Computed values

We ran CCSD(T)//ωB97X-D3(BJ) on the electron-induced heterolytic cleavage RhF(OH) → Rh(OH)⁺ + F⁻ in the gas phase (remark: not checked against measurements; a ground state's spin is unsure) and found that its thermochemical threshold E<sub>th</sub>(0 K) is 9.46 eV.
When an O atom (bonded to 1 In and 2 Ga; 2.78 Å from the defect) at an O vacancy holding two H (charge 0; as two H on metals; the missing O was bonded to 3 In and 1 Zn; nearest metals Zn at 1.9 Å, In at 2.2 Å, In at 2.2 Å, In at 2.3 Å and Zn at 3.0 Å) in InGaZnO<sub>4</sub> (amorphous) is calculated with LAK on r²SCAN geometries (remark: such values missed their lab check; a learned potential made the glass), the oxygen-17 quadrupolar coupling C_Q is 3.24 MHz.
When one Ga atom on free-standing monolayer h-BN with a single B vacancy whose 3 rim atoms are replaced by O is calculated with rev-vdW-DF2 on r²SCAN+rVV10 geometries (remark: not checked against measurements), the penetration barrier through the sheet from the landing site is 3.31 eV.
When MoH(EtCp) adsorbed on Mo(110) is calculated with rev-vdW-DF2 (remark: this method missed its lab check), the formation energy, ΔE<sub>form</sub>, using solid Mo, CH<sub>4</sub> gas and H<sub>2</sub> gas as references is 4.88 eV.
We ran r²SCAN+rVV10 on AlMe3 adsorbed on bare α-quartz SiO2(0001), closed by siloxane bridges (molecular adsorbate, areal density 0.70 nm⁻²) and found that its length of the shortest adsorbate-to-surface Al-O bond is 2.34 Å and its largest-magnitude change in Al-C bond length on adsorption (signed) is 0.010 Å.
We ran optB88-vdW//r²SCAN+rVV10 on the reaction [S]* + Zr(NMe2)4 → NMe2* + [S]Zr(NMe2)3* (Zr(NMe2)4 = tetrakis(dimethylamido)zirconium) at a full inhibitor layer of butanethiol (bound by BuSH → C4H9* + S* + ½ H2; 2.7 per nm²) on bare W(110) (1.48 nm² cell) (remark: not checked against measurements; from a constrained structure, not a true saddle) and found that its apparent barrier (transition state vs. separated reactants) is -0.07 eV and its energy barrier with respect to the adsorbed state is 0.90 eV.
We ran PBE0-D3(BJ)//ωB97X-D3(BJ) on dissociative electron attachment to gas-phase ZrFCl<sub>3</sub> yielding ZrCl<sub>3</sub>⁻ + F (remark: not checked against measurements; a ground state's spin is unsure) and found that its thermochemical threshold E<sub>th</sub>(0 K) is 5.08 eV.
When the gas-phase dissociation SnF4(thf) → SnF4 + THF (thf: tetrahydrofuran) is calculated with B2GP-PLYP-D3(BJ)//ωB97X-D3(BJ) (remark: not checked against measurements), the 0 K bond dissociation energy is 1.10 eV.
We ran vdW-DF2 on atomic N adsorbed on bare CoSi2(111), ending in a Si-Co-Si trilayer (areal density of adsorbates: 0.91 nm⁻²) (remark: not checked against measurements; a bond of the surface opens) and found that its adsorption energy E<sub>ads</sub> (negative = exothermic) is -4.94 eV and its E(adsorbate/surface) − E(surface) − ½E(N<sub>2</sub>) is 0.18 eV.
We ran DD-r²SCAN on interstitial Ta in diamond cubic Si (space group Fd-3m) (net spin 3 μB at charge +2 and 2 μB at charge +1) (remark: the spin is unsure; such values missed their lab check) and found that its Franck–Condon shift d<sub>FC</sub> in charge state +2, from the geometry of charge state +1 is 0.08 eV, its Huang–Rhys factor in charge state +2, starting from the geometry of charge state +1 is 2.7, its energy of the effective phonon mode at charge +2, 1D configuration coordinate for the +2/+1 transition is 28 meV, its Franck–Condon shift d<sub>FC</sub> in charge state +1, from the geometry of charge state +2 is 0.08 eV, its Huang–Rhys factor in charge state +1, starting from the geometry of charge state +2 is 2.6 and its energy of the effective phonon mode at charge +1, 1D configuration coordinate for the +2/+1 transition is 29 meV.
We ran r²SCAN+rVV10 on polar orthorhombic (Pca21) ZrO2 with Cr on 12.5% of the cation sites and compensating vacancies on 3.12% of the O sites (stress-free, one quasi-random Zr28Cr4O62 cell, uniform polarization reversal through the tetragonal structure) (remark: this method missed its lab check; the tetragonal structure is distorted; real films switch at far lower fields) and found that its theoretical intrinsic coercivity from the steepest slope of the polarization-reversal path, forward is 29.7 MV/cm and its intrinsic coercive field from max. dE/dP along the path, backward switching is 25.8 MV/cm.
When the gas-phase reaction PH2(OEt) → PH2 + OEt is calculated with CCSD(T)//PBE0-D3(BJ) (remark: not checked against measurements), the reaction enthalpy for bond cleavage at 298 K is 334.1 kJ mol⁻¹.
We ran HISS on an O vacancy with added N near the interface of monoclinic HfO2(001) on amorphous SiO2 (defect depth 0.2 Å from interface 1, host m-HfO<sub>2</sub>) (remark: one site in one model; includes a wider rearrangement of the stack; not checked against measurements) and found that its detachment energy of nitrogen as a free atom, with the charge state staying at +1 is 5.61 eV.
When an ordered monolayer of the alcohol C18H38O (R-OH → RO* + ½ H2, R = octadecyl) on (0001) face of bare ruthenium (4.54 molecules/nm², 2 per cell) is calculated with BEEF-vdW on rev-vdW-DF2 geometries (remark: not checked against measurements), the energy of reaction per attached molecule starting from the unfunctionalised substrate and the gas (negative if downhill) is -1.50 eV and the work function of the bare surface is 5.23 eV.
When an O atom (bonded to 1 In and 2 Ga; to 2 In and 2 Ga without the defect; 2.44 Å from the defect) at an O vacancy holding two H (charge +2; as one H on metal and a hydroxyl; the missing O was bonded to 1 In and 3 Ga; nearest metals Ga at 1.9 Å, Ga at 2.2 Å, Ga at 2.3 Å, In at 2.5 Å and Ga at 3.6 Å) in amorphous In-Ga-O with In:Ga = 1:5 is calculated with LAK on r²SCAN geometries (remark: such values missed their lab check; a learned potential made the glass), the oxygen-17 quadrupolar coupling C_Q is 3.08 MHz.
We ran GGA-PBEsol on a 3-atom Sn cluster on bare TiN(111), ending in Ti (lowest heaped or upright form) (remark: the program warned about an electronic state; the slab's magnetism may be an artefact) and found that its shortest Sn-Sn bond length in the cluster is 2.62 Å, its d<sub>min</sub> to surface Ti is 2.78 Å, its Q<sub>Bader</sub> of the cluster is -0.71 e, its Hirshfeld net spin population N↑ − N↓ of the cluster is 0.8 μ_B and its cluster–substrate binding energy excluding the relaxation of the detached cluster (positive = bound) is 3.32 eV.
We ran r²SCAN on r²SCAN+rVV10 geometries on one Ne atom in amorphous phase of Si<sub>2</sub>N<sub>2</sub>O (at one cell's limiting aperture, a ring window of 5 Si, 4 N and 1 O atoms, centered 1.61 Å from the closest atom of the undeformed glass, nearest contact Ne–O 2.12 Å) (remark: not checked against measurements; a learned potential made the glass) and found that its activation energy of permeability (peak of the lowest-barrier path across the glass, gas-phase reference) is 2.92 eV and its activation energy for diffusion, from the most stable site to the top of the easiest path through the glass is 2.88 eV.
We ran r²SCAN+rVV10 on Cu(111) with adsorbed TiBr<sub>4</sub> and no other surface species or termination layer (molecular adsorbate, areal density 1.14 nm⁻²) and found that its q<sub>ads</sub> (Bader, net) is -0.50 e and its ΔΦ is -0.14 eV.
When gaseous Al(CH3CH(CH3)O)(SiH3)(CH3) is calculated with ωB97X-D3(BJ), the dipole moment μ is 0.62 D.
We ran r²SCAN on a Zn atom (bonded to 4 O; 3.17 Å from the defect) at interstitial H (charge -1; as a hydroxyl; nearest metals Ga at 2.3 Å, Zn at 2.3 Å, Zn at 2.4 Å, Zn at 2.6 Å and Zn at 2.7 Å) in amorphous Ga-Zn-O with Ga:Zn = 1:2 (remark: not checked against measurements; a learned potential made the glass; metals trap two of the electrons, and in HSE06 such forms are almost never as stable as charge +1; includes a lasting rearrangement of the glass; without the cell's charged background, about 0.2 eV higher per unit of positive charge; with the core hole its sign may differ) and found that its initial-state contribution to the Zn 1s binding energy shift from the average over Zn atoms in the defect-free film is -0.01 eV and its initial-state ΔBE(Zn 1s) vs. the same atom without the defect is 0.07 eV.
We ran LDA on polar orthorhombic (Pca2_1) Hf<sub>0.5</sub>Zr<sub>0.5</sub>O<sub>2</sub>, Al on 6.25% of cation sites, Y on 6.25% of cation sites, compensating O vacancies on 3.12% of O sites (zero stress, single Hf<sub>14</sub>Zr<sub>14</sub>Al<sub>2</sub>Y<sub>2</sub>O<sub>62</sub> SQS, single domain, axis 1 ∥ long axis, axis 3 ∥ P (fluorite reference)) (remark: not checked against measurements) and found that its second-order elastic constant C44 is 43 GPa, its second-order elastic constant C55 is 54 GPa and its second-order elastic constant C66 is 93 GPa.
When Ru<sub>45</sub>Ta<sub>30</sub>C<sub>25</sub> in the amorphous state (melt-quench model) is calculated with LDA on PBEsol geometries (remark: a learned potential made the glass), the density of states at the Fermi level is 0.59 states/(eV atom).
When the reaction O-H* + Ru(tmm)(CO)3 → O-Ru(CO)3(tmm·H)* (Ru(tmm)(CO)3 = tricarbonyl(trimethylenemethane)ruthenium) at a full inhibitor layer of (dimethylamino)trimethylsilane (bound by SiMe3(NMe2) + H* → SiC3H9* + C2H7N; 3.9 per nm²), less one molecule per cell, on amorphous Ta<sub>2</sub>O<sub>5</sub> film surface with an areal OH density of 4.7/nm² (surface cell area 1.27 nm², p = 10 Pa) is calculated with transition-state theory on rev-vdW-DF2//r²SCAN+rVV10 (remark: not checked against measurements; one patch of a glass that a learned potential made; the slab has a lower form; with estimated vibrations), the log10 of the forward rate constant from the adsorbed state (s⁻¹) at 250 °C is -5.0.
We ran one-shot HSE06 on r²SCAN+rVV10 orbitals and geometries on a free-standing rutile (P42/mnm) TiO<sub>2</sub>(110) slab with 4 cation layers (double-sided adsorption, 4 HF per side per (2×1) cell of 38 Å²) (remark: not checked against measurements; these methods wrongly put other TiO2 phases below rutile) and found that its 0 K formation energy E<sub>f</sub> relative to bulk rutile (P42/mnm) and HF(g) is -261.8 meV per cation.